Simulation summary

## FeCo2Ni2 [R3m], +1.5% biaxial strain in the (0001) plane
r²SCAN results
magnetization M: 1.56 μB per atom